Computed values

[HSE06] calcium bismuth oxide (Ca4Bi2O9) in P2_1/c: calculated electronic band gap = 2.47 eV
[r2SCAN+rVV10] La3Sb2S in P-3m1: calculated electronic band gap = 0.00 eV
[HSE06] ScAsO3 in C2/c: calculated electronic band gap = 5.04 eV
[HSE06] sodium palladium phosphide (Na6PdP2) in R-3m: calculated electronic band gap = 0.84 eV